free pair of neutral rubidium and xenon atoms, lowest electronic state found, relative to the separated-atom limit by scalar-relativistic Hartree-Fock (remark: not checked against measurements) → two-body interaction energy at 1.3 Å separation 100.2 eV, two-body interaction energy at 1.4 Å separation 74.33 eV, two-body interaction energy at 1.5 Å separation 55.92 eV, two-body interaction energy at 1.6 Å separation 42.13 eV, two-body interaction energy at 1.8 Å separation 24.13 eV, two-body interaction energy at 2 Å separation 13.83 eV
free pair of neutral nitrogen and nickel atoms, lowest electronic state found, relative to the separated-atom limit by scalar-relativistic Hartree-Fock (remark: not checked against measurements) → two-body interaction energy at 0.125 Å separation 9506.5 eV, two-body interaction energy at 0.15 Å separation 6880.1 eV, two-body interaction energy at 0.2 Å separation 3899.1 eV, two-body interaction energy at 0.25 Å separation 2402.7 eV, two-body interaction energy at 0.3 Å separation 1588.8 eV, two-body interaction energy at 0.35 Å separation 1107.2 eV
an isolated pair of neutral Ne and S atoms, lowest electronic state found, relative to the separate atoms by scalar-relativistic LDA (remark: not checked against measurements) → two-body interaction energy at 0.35 Å separation 1049.5 eV, two-body interaction energy at 0.4 Å separation 762.4 eV, two-body interaction energy at 0.45 Å separation 576.4 eV, two-body interaction energy at 0.5 Å separation 448.0 eV, two-body interaction energy at 0.6 Å separation 260.9 eV, two-body interaction energy at 0.7 Å separation 147.6 eV
free pair of neutral carbon and antimony atoms, lowest electronic state found, relative to the separated-atom limit by scalar-relativistic Hartree-Fock (remark: not checked against measurements) → two-body interaction energy at 0.5 Å separation 666.8 eV, two-body interaction energy at 0.6 Å separation 380.0 eV, two-body interaction energy at 0.7 Å separation 225.7 eV, two-body interaction energy at 0.8 Å separation 140.4 eV, two-body interaction energy at 0.9 Å separation 90.52 eV, two-body interaction energy at 1 Å separation 59.23 eV
an isolated pair of neutral Ba and Hf atoms, lowest electronic state found, relative to the separate atoms by scalar-relativistic ωB97M-V (remark: not checked against measurements; lacks spin-orbit coupling, which matters here) → two-body interaction energy at 1.1 Å separation 202.3 eV, two-body interaction energy at 1.2 Å separation 135.1 eV, two-body interaction energy at 1.3 Å separation 91.56 eV, two-body interaction energy at 1.4 Å separation 61.80 eV, two-body interaction energy at 1.5 Å separation 41.88 eV, two-body interaction energy at 1.6 Å separation 28.49 eV
free pair of neutral cobalt and nickel atoms, lowest electronic state found, relative to the separated-atom limit by scalar-relativistic MP2 (remark: not checked against measurements) → two-body interaction energy at 0.6 Å separation 605.5 eV, two-body interaction energy at 0.7 Å separation 336.4 eV, two-body interaction energy at 0.8 Å separation 196.3 eV, two-body interaction energy at 0.9 Å separation 116.2 eV, two-body interaction energy at 1.1 Å separation 38.58 eV, two-body interaction energy at 1.5 Å separation 3.045 eV
free pair of neutral ruthenium and platinum atoms, lowest electronic state found, relative to the separated-atom limit by scalar-relativistic MP2 (remark: not checked against measurements; lacks spin-orbit coupling, which matters here; far from CCSD(T), as second order isn't enough) → two-body interaction energy at 1.6 Å separation 9.454 eV
free pair of neutral xenon and bismuth atoms, lowest electronic state found, relative to the separated-atom limit by scalar-relativistic r2SCAN (remark: not checked against measurements; lacks spin-orbit coupling, which matters here) → two-body interaction energy at 1.2 Å separation 178.5 eV, two-body interaction energy at 1.3 Å separation 122.8 eV, two-body interaction energy at 1.4 Å separation 85.92 eV, two-body interaction energy at 1.5 Å separation 60.85 eV, two-body interaction energy at 1.6 Å separation 43.39 eV, two-body interaction energy at 1.8 Å separation 22.27 eV
an isolated pair of neutral O and Rh atoms, lowest electronic state found, relative to the separate atoms by scalar-relativistic Hartree-Fock (remark: not checked against measurements) → two-body interaction energy at 0.45 Å separation 980.7 eV, two-body interaction energy at 0.5 Å separation 725.6 eV, two-body interaction energy at 0.6 Å separation 391.8 eV, two-body interaction energy at 0.7 Å separation 212.4 eV, two-body interaction energy at 0.8 Å separation 118.6 eV, two-body interaction energy at 0.9 Å separation 68.41 eV
free pair of neutral fluorine and iron atoms, lowest electronic state found, relative to the separated-atom limit by scalar-relativistic LDA (remark: not checked against measurements) → two-body interaction energy at 0.4 Å separation 935.6 eV, two-body interaction energy at 0.45 Å separation 648.1 eV, two-body interaction energy at 0.5 Å separation 454.8 eV, two-body interaction energy at 0.6 Å separation 235.6 eV, two-body interaction energy at 0.7 Å separation 130.8 eV, two-body interaction energy at 0.8 Å separation 76.43 eV
an isolated pair of neutral Ge and Tl atoms, lowest electronic state found, relative to the separate atoms by scalar-relativistic Hartree-Fock (remark: not checked against measurements; lacks spin-orbit coupling, which matters here) → two-body interaction energy at 1.8 Å separation 7.198 eV, two-body interaction energy at 2 Å separation 2.500 eV, two-body interaction energy at 2.2 Å separation 0.253 eV, two-body interaction energy at 2.4 Å separation -0.788 eV
free pair of neutral gallium and tungsten atoms, lowest electronic state found, relative to the separated-atom limit by scalar-relativistic CCSD(T) (remark: not checked against measurements) → two-body interaction energy at 0.9 Å separation 273.0 eV